Simulation summary

| Formula | Symmetry | Functional | Remark | Magnetic moment per atom [μB per atom] |
|---|---|---|---|---|
| C17H50Br | P1, no. 1 | r²SCAN+rVV10 | the magnetic order is undecided | 0.01 |